First-principles data

When MgIr5Al4 (P4/mmm) is calculated with r2SCAN, the mean interband ε2 from 800 to 2500 nm is 19.